Calculated properties

InAl6P6Sb in R3m, on the lattice of GaAl6P6Sb
functional: HSE06
calculated band-gap energy: 0.38 eV

Cu2GaAlSe4 in Aem2, ε_biax = +2.4% in the (001) plane
functional: SG4
E_strained − E_unstrained: 5.406 meV atom⁻¹
mean in-plane stress σ_∥ (positive = tensile): 1.685 GPa

TaCo6Cu in P4/mmm, uniaxially strained by +2% along [001]
functional: MACE-MPA-0 (machine-learned potential)
atomic volume: 11.8 Å³/atom

Re4Se3Te5 in Cm
functional: optPBE-vdW
electronic density of states near the Fermi level (within about 0.4 eV): 0.350 states/eV per atom

C2Cl2FNS in P212121, +3.6% biaxial strain in the (001) plane, other dimensions held
functional: HSE06+D3
calculated band-gap energy: 5.25 eV

Sr2ZrPdO6 in Fm-3m
functional: r²SCAN
atomic volume: 13.1 Å³/atom

Zr4SnC2Se in P-6m2, ε_biax = -2.25% in the (0001) plane
functional: SevenNet-l3i5 (machine-learned potential)
E_strained − E_unstrained: 13.22 meV atom⁻¹
mean in-plane stress σ_∥ (positive = tensile): -5.627 GPa

Rb2NaBi in P63/mmc
functional: B3LYP
calculated band-gap energy: 0.78 eV

Ag2GaBSe4 in Aem2
functional: r²SCAN
remark: doubtful: it includes the strain energy of another functional's geometry
E_f: -0.29 eV/atom

Mn3Al2Si in Cmmm
functional: GGA-PBEsol
polycrystalline longitudinal sound velocity: 7.041 km/s
polycrystalline shear wave velocity: 3.915 km/s
Θ_D (elastic): 564.9 K

Ag3AlGa2S6 in P31m, P31m chemical order, 33% hetero-pairs
functional: HSEsol
median optical excitation energy: 5.946 eV

Sr2CaIrS6 in P21/c
functional: PET-OMat-S (machine-learned potential)
bulk modulus B_0: 50 GPa

Ta3PdAu2 in P4/mmm, same cell size and shape as Ta3PdPt2
functional: r²SCAN
mean nearest-neighbour distance: 2.802 Å
avg. NN distance at the Au site (12 neighbors): 2.851 Å

Cd4ZnS5 in I-4m2
functional: LDA
E_f: -0.71 eV/atom

MgCd3Te4 in I-42m, ε_biax = +1.5% in the (110) plane, all other strains zero
functional: r²SCAN
hole effective mass (harmonic mean over directions): 0.293 m₀
E_strained − E_unstrained: 3.883 meV atom⁻¹
mean in-plane stress σ_∥ (positive = tensile): 1.289 GPa

MgBe2Zn2S5 in R3m, -1% biaxial strain in the (10-10) plane
functional: r²SCAN
hole effective mass (harmonic mean over directions): 0.592 m₀
E_strained − E_unstrained: 1.837 meV atom⁻¹
mean in-plane stress σ_∥ (positive = tensile): -1.576 GPa